Simulation summary

Q: What does PBEsol give for SnGe2Si13 (Cm, No. 8)?
A: The theoretical energy of the lowest unoccupied state relative to the highest occupied state is 0.019 eV.

Task: estimate the HSE06 result for MgRuGa (Amm2, No. 38).
Answer: density of electronic states g(E) within roughly 0.2 eV on either side of the Fermi level 0.262 states/eV per atom

Task: estimate the mBEEF result for K2SnBr4(100) surface (C2/m, No. 12) (12.4 Å film).
Answer: theoretical minimum direct band gap 3.400 eV

Q: What does PBEsol give for a Ge-for-Al substitution (GeAl) (next to 4 Ag and 8 Al) in Ag6Al5 (Cm, No. 8) (1 in 15)?
A: The substitution energy is 0.4 eV.

Q: What does PET-MAD-S 1.6 (machine-learned potential) give for CaPt2Ga2(100) surface (P4/nmm, No. 129) (4.1 Å film)?
A: The γ_surf is 1.0 J/m2.

Q: What does LDA give for neutral interstitial Zr (Zr_i) in ZrGaAl (Pnma, No. 62) (24-atom cell, from the pure elements) (remark: doubtful: it includes the strain energy of another functional's geometry)?
A: The E_form is 5.1 eV.

Task: estimate the PBEsol result for a neutral Pt vacancy (next to 3 Al, 5 Cu and 3 Pt) in Pt4Cu3Al3 (P1) (30-atom cell).
Answer: density of electronic states g(E) within roughly 0.4 eV on either side of the Fermi level 0.394 states/eV per atom

Q: What does HSE06 give for a neutral N-on-C antisite (NC) in Nb3CN2 (Cmc2_1, No. 36) (24-atom cell, from the pure elements) (remark: doubtful: it includes the strain energy of another functional's geometry)?
A: The E_form is -1.3 eV.